Bi at the Mo Σ3 (112) symmetric tilt GB with [1-10] tilt axis (bcc), 1 solute atom per 0.73 nm² / r2SCAN (remark: this method missed its lab check) / lowest segregation energy, referenced to a substitutional site in bulk Mo (negative values favour segregation): -0.47 eV